Calculated properties

Formula; Symmetry; Case; Functional; Remark; Result
monoclinic HfZrO4; Pc; vacancy on the Zr sublattice paired with a F dopant on an O site, ordered alloy, ground-state structure in each charge state; HSE06 hybrid DFT; not checked against measurements; "P_min (q = -3, E_F at VBM), lowest principal value of the elastic dipole tensor P_ij (P > 0 for expansion) 2.4 eV; middle principal elastic dipole moment at charge -3, Fermi level at VBM (sign convention: positive expands the crystal) 12.7 eV; elastic dipole tensor, max. principal value (q = -3, E_F at VBM, > 0 for expansion) 15.1 eV"
corundum (Al2O3); -; Hf dopant on an Al site, minimum-energy configuration at every charge state; HSE06 hybrid DFT; "the supercell may bias an open shell's anisotropy; not checked against measurements"; "Fermi level above E_V at which the stable charge state changes between +1 and 0, for a hydrostatic volume change of -1.5% 6.810 eV; Fermi level above E_V at which the stable charge state changes between +1 and 0, for a hydrostatic volume change of +1.5% 6.762 eV; thermodynamic transition level ε(+1/0) relative to the valence band maximum under -2% biaxial strain in the (001) plane 6.897 eV; thermodynamic transition level ε(+1/0) relative to the valence band maximum under +2% biaxial strain in the (001) plane 6.438 eV; ε(+1/0) − E_VBM under [100] uniaxial stress at -1% strain 6.785 eV; ε(+1/0) − E_VBM under [100] uniaxial stress at +1% strain 6.723 eV"
Si2N2O; Cmc21; Sb on Si's site, charge 0, spin 1/2, about C1 symmetry; r2SCAN on HSE06 geometries; -; "N↑ − N↓ summed over all N atoms 0.35 electrons; N↑ − N↓ summed over all O atoms 0.25 electrons; N↑ − N↓ summed over all Sb atoms 0.38 electrons; N↑ − N↓ summed over all Si atoms 0.02 electrons"
amorphous In-Ga-Zn-O (In:Ga:Zn = 4:1:1); -; "O atom (bonded to 2 In and 2 Zn; to 2 In and 1 Zn without the defect; 3.14 Å from the defect) at interstitial H (charge -1; as a hydroxyl; nearest metals In at 2.6 Å, In at 2.6 Å, Zn at 2.7 Å, In at 2.8 Å and In at 2.8 Å)"; r2SCAN meta-GGA; "such values missed their lab check; a learned potential made the glass; metals trap two of the electrons, and in HSE06 such forms are almost never as stable as charge +1"; "electric quadrupole coupling constant C_Q of the O-17 nucleus 3.12 MHz; EFG asymmetry parameter η 0.68"
gas-phase reaction GeH3Me → GeH2 + CH4; -; -; transition-state theory on ωB97M-V//PBE0-D3(BJ); not checked against measurements; "log10 k∞ (s⁻¹) at 200 °C -14.4; log10 k∞ (s⁻¹) at 300 °C -9.4; log10 k∞ (s⁻¹) at 400 °C -5.9"
aqueous reaction H2O + [PH(O)2(OPH(O)(OH))]⁻ → PH(O)(OH)2 + [PH(O)2(OH)]⁻; -; 1 M undissociated species in pure water, implicit solvent only; ωB97M-V/C-PCM//B3LYP-D4; checked against only a few measurements; G(products) − G(reactants) at 25 °C 7.0 kJ mol⁻¹
gaseous PtClF5; -; -; ωB97M-V//ωB97X-D3(BJ); -; ground-state spin multiplicity 3
LaNi2Al3; Cmcm; r2SCAN structure, axes c < b < a; LAK; -; mean Fermi velocity v_F 4.57 ×10⁵ m/s
NH2/NH-terminated β-Si3N4(0001) (6.0 NH2 nm⁻², 6.0 NH nm⁻²); -; "band of the twist of NH2 bonded to Mo and Si (mixed with the wag of NH2 bonded to Mo and Si; one mode per cell) at the reacting site after the step Mo(CO)6 → Mo(CO)5* + CO, 1.5 nm² per periodic cell"; GGA-PBEsol; "such values missed their lab check in r2SCAN+rVV10; the product may have lower forms"; vibrational frequency in the harmonic approximation 1089 cm^-1
amorphous oxide of In and Ga in the atomic ratio 1:1; -; In atom (bonded to 5 O at 2.13 to 2.34 Å), pristine, quenched model 3; LAK on r2SCAN geometries; "such values missed their lab check, which had only other elements; a learned potential made the glass"; ¹¹⁵In NQCC (C_Q) 282 MHz
3C-SiC; F-43m; Ir dopant on a Si site, q = +1, n_def = 1 × 10²⁰ cm⁻³, no scattering by free carriers; r2SCAN + T-matrix and Boltzmann transport; this method missed its lab check on dopants that give free carriers; "⟨τ_ph-def⁻¹⟩ at 2 THz (mass difference only) 3.7 ns⁻¹; ⟨τ_ph-def⁻¹⟩ at 3 THz (mass difference only) 48 ns⁻¹; ⟨τ_ph-def⁻¹⟩ at 4 THz (mass difference only) 740 ns⁻¹; ⟨τ_ph-def⁻¹⟩ at 6 THz (mass difference only) 130 ns⁻¹; ⟨τ_ph-def⁻¹⟩ at 8 THz (mass difference only) 65 ns⁻¹; ⟨τ_ph-def⁻¹⟩ at 12 THz (mass difference only) 63 ns⁻¹"
low-density amorphous InGaZnO4 (5.53 g/cm³); -; In atom (bonded to 6 O at 2.12 to 2.47 Å), pristine, quenched model 6; HSE06 on r2SCAN geometries; "such values missed their lab check, which had only other elements; a learned potential made the glass"; ¹¹⁵In NQCC (C_Q) 133 MHz
S-substituted InP (F-43m, P-site dopant fraction 6.25%, dopant concentration 1.2×10²¹ cm⁻³); -; neutral dopants periodically arranged on sites of -43m symmetry, undoped lattice constants from r2SCAN+rVV10; r2SCAN meta-GGA; not checked against measurements; "average S nearest-neighbor distance 2.626 Å; S off-center displacement 0.00 Å; average bond length of the replaced host atom before doping 2.549 Å"
α-cristobalite SiO2(101) surface with 4.9 single silanol groups per nm²; -; "surface O atom (bonded to H and Si, and to Hf of the adsorbate; donating an H bond to O; level with the adsorbate-free surface's top heavy atom) beside the adsorbed product of the step Ge-O-H* + HfCl4 → Ge-O-HfCl3* + HCl (earlier: GeCl4 binds at O-H and loses Cl as HCl, then H2O replaces the grafted group's Cl with OH, releasing HCl (three times)), 0.61 nm⁻² coverage"; r2SCAN+rVV10; the product may have lower forms; "d(O–H) 0.98 Å; d(O–Si) 1.69 Å; substrate–adsorbate bond distance d(O–Hf) 2.25 Å; H···O hydrogen-bond length (as donor) 2.03 Å"
gas-phase dissociative ionization e⁻ + AlEt2 → AlEt + C2H5⁺ + 2 e⁻; -; -; B2GP-PLYP-D3(BJ)//ωB97X-D3(BJ); not checked against measurements; thermochemical threshold at 0 K 9.73 eV
the gas-phase ion-pair formation e⁻ + Mo(O)H → MoO⁺ + H⁻ + e⁻; -; -; PBE0-D3(BJ)//ωB97X-D3(BJ); "not checked against measurements; a ground state's spin is unsure"; thermochemical threshold at 0 K 9.88 eV
reaction of the F⁻ anion with SiHF2–GeH3 (model compound for SiGe) that cleaves the Si–Ge linkage in water; -; 1 M etchant, 3 more waters treated explicitly, associative channel; ωB97M-V/SMD//B3LYP-D4; "this method missed its lab check; ωB97M-V's barriers for Ge and SiGe are far above those from measured etch rates"; "contribution of the gas-phase electronic energy to Δ‡G at T = 25 °C 68.8 kJ mol⁻¹; contribution of implicit solvation to the free energy of activation at 25 °C -30.1 kJ mol⁻¹; ZPE correction to the activation free energy at 25 °C -1.0 kJ mol⁻¹; finite-temperature enthalpy correction to the Gibbs free energy barrier (without ZPVE) at 25 °C -4.5 kJ mol⁻¹; activation entropy term −TΔS‡ at 25 °C 10.1 kJ mol⁻¹"
bare m-ZrO2(-111); -; etch step PF3(g) → F (on 1 Zr) + PF2 (on 1 O and 2 Zr) (PF3 breaking its P-F bond), A_cell = 1.33 nm²; RPBE//r2SCAN+rVV10; "not checked against measurements; the path starts from an adduct; the saddle covers only a later part of the step"; "activation energy E_a with respect to the adsorbed reactant state -0.04 eV; ΔE_TS vs. isolated reactants -0.14 eV; overall activation energy (maximum energy increase from any state to any subsequent state) 0.00 eV"
the first transition state in the aqueous cleavage of the Ge-O bond of Ge(OH)3-OGe(OH)3 (a cluster model of GeO2) by H2O2 (keeping its O-O bond); -; "3 further explicit waters, etchant at 1 mol/L, associative path; at this point: Ge-O forms and H transfer"; B3LYP-D4/C-PCM; -; "internuclear distance of the scissile Ge–O bond to the leaving group 1.802 Å; absolute value of the imaginary frequency 475 cm^-1; length of the partially formed Ge-O bond 2.067 Å; ∠(forming bond, bond to LG) 88 °"
O⁻ + VH3⁺ (rearranged) ion-pair channel of gas-phase V(O)H3 under electron impact; -; -; ωB97M-V//ωB97X-D3(BJ); "not checked against measurements; unsure, as CCSD(T) disagrees"; thermochemical threshold at 0 K 11.20 eV
otherwise Cl-covered Si(001)-2×1; -; reaction H* + H* → H2(g) (recombinative desorption) at the two atoms of one dimer (Ge-H and Ge-H), 2.36 nm² cell; transition-state theory on ωB97M-V//r2SCAN+rVV10 with a CCSD(T) cluster correction; r2SCAN+rVV10 missed its lab check on barriers; "log10 k (k in s⁻¹) at 400 °C -4.7; log10 k (k in s⁻¹) at 600 °C -0.5; log10 k (k in s⁻¹) at 800 °C 2.2; log10 k (k in s⁻¹) at 1000 °C 4.0"
the reaction MoCp(CO)2(NO)* → MoCp(CO)(NO)* + CO* on Mo(321) precovered with 1.8 (Cp) per nm²; -; 1.67 nm² cell; harmonic transition-state theory on rev-vdW-DF2; "this method missed its lab check on clean surfaces' barriers; may be too fast, as any rise to the separated fragments isn't counted"; log10(s_r) at 300 °C, with s_r the reactive sticking coefficient without blocking by the layer 0.0
Al0.75Sc0.25N (wurtzite), Hf content 6.25% of cation sites, compensating cation vacancies 2.08% of cation sites; -; (0001) layer biaxially strained by -2%, one Al32Sc12Hf3N48 quasirandom cell, no configurational averaging; r2SCAN+rVV10; not checked against measurements; "lattice parameter a 3.208 Å; c-axis lattice constant 5.037 Å"
gas-phase dissociative electron attachment e⁻ + BH(OEt) → BH + OEt⁻; -; -; PBE0-D3(BJ)//ωB97X-D3(BJ); not checked against measurements; thermochemical threshold at 0 K 3.79 eV
cubic Ge; Fd-3m; Sb substituting for Ge at an intrinsic stacking fault (ISF) on (111), net charge 0, dopant plus its carrier, as at high doping levels; r2SCAN (VASP); -; "Q_Bader(Sb), site nearest the fault plane 0.0 e; minimum Sb–Ge separation for the site nearest the fault plane 2.638 Å; Sb off-site displacement (site nearest the fault plane) 0.00 Å; Bader charge on Sb in the bulk-like region far from the fault 0.0 e; smallest antimony–germanium separation well away from the fault 2.635 Å; distance of the Sb atom from its ideal site in the bulk-like region far from the fault 0.00 Å"
PH3 adsorbed on Ni-terminated δ-Ni2Si(100) (axes b < a < c); -; -; rev-vdW-DF2; this method missed its lab check; energy of adsorption (negative = exothermic) -1.53 eV
B at the coincidence interface of Ir(111) with two sheets of graphene; -; one solute atom per 0.83 nm², matched at 13:16 surface cells, rotated by 13.9°, graphene strained by -0.5% and -0.5%; r2SCAN+rVV10; "not checked against measurements; an idealized interface, with no sites tried inside the graphene"; ΔE_seg for the lowest-energy segregation site, bulk Ir interstitial reference (negative = attractive) -1.31 eV
tetragonal (P42/nmc) ZrO2 with Al on 6.25% of the cation sites, compensating vacancies on 1.56% of the O sites and uncompensated vacancies on 3.12% of the O sites; -; stress-free, one quasi-random Zr30Al2O61 cell; r2SCAN+rVV10; -; average volume per cation 33.03 Å³
wurtzite-structure Al0.75Sc0.25N with 8.33% of its cation sites occupied by Ga; -; (0001) thin film under -2% biaxial strain, one quasirandom Al32Sc12Ga4N48 supercell, monodomain state; DFT-LDA; the same calculation in r2SCAN+rVV10 missed its lab check; piezoelectric charge constant d33,f of a clamped film, perpendicular to the film plane 5.73 pm/V
gas-phase reaction [InMe2(OtBu)]2 → 2 InMe2(OtBu); -; -; a collision-limit estimate on r2SCAN-D4//PBE0-D3(BJ); not checked against measurements; "upper limit of log10 k∞ (k∞ in s⁻¹) at 200 °C -2.8; upper limit of log10 k∞ (k∞ in s⁻¹) at 300 °C 1.3; upper limit of log10 k∞ (k∞ in s⁻¹) at 400 °C 4.2"
clean Si(001)-2x1; -; "reaction PH3(g) → PH2* + H* (dissociative adsorption; PH2 goes to the Si atom and H to the Sb atom) at the two atoms of one dimer (bare Si and bare Sb), in-plane supercell area 2.36 nm²"; transition-state theory on RPBE//r2SCAN+rVV10; r2SCAN+rVV10 missed its lab check on barriers; "log10 of the reaction rate per free site in s⁻¹ from the gas at 1 Torr and 400 °C -2.9; log10 of the reaction rate per free site in s⁻¹ from the gas at 1 Torr and 600 °C -1.6; log10 of the reaction rate per free site in s⁻¹ from the gas at 1 Torr and 800 °C -0.8; log10 of the reaction rate per free site in s⁻¹ from the gas at 1 Torr and 1000 °C -0.2"
Nb2N; P-31m; H trapped at a vacancy of N, the lowest of the inequivalent N sites, H next to 6 Nb; RPBE on rescaled r2SCAN geometries; not checked against measurements; "interstitial H–vacancy binding energy without zero-point correction (positive = attractive) 0.57 eV; energy released when the vacancy captures an interstitial H atom (positive if exothermic, with r²SCAN zero-point correction) 0.56 eV"